DFT results

r2SCAN+rVV10 predicts that C30H28Cu2N6O12 (space group P-1) has a total magnetic moment per atom of 0.00 μ_B/atom.
r2SCAN predicts that Rb3BaAc2O6 (space group C2/m) has a total magnetic moment per atom of 0.08 μ_B/atom.
r2SCAN+U gives Zn2NiPoO6 (space group C2/c) a total magnetic moment per atom of 0.00 μ_B/atom.
r2SCAN+U+rVV10 gives Rb3Hg2MnCl9 (space group P-3m1) a total magnetic moment per atom of 0.00 μ_B/atom.
r2SCAN gives CrFe2C (space group Pnma) a total magnetic moment per atom of 0.50 μ_B/atom.
r2SCAN gives Mn2S3 (space group P-31c) a total magnetic moment per atom of 0.00 μ_B/atom.
r2SCAN gives CuNiMnS4 (space group Imma) a total magnetic moment per atom of 0.28 μ_B/atom.
r2SCAN+U predicts that Bi2NiRhO6 (space group P2_1/c) has a total magnetic moment per atom of 0.10 μ_B/atom.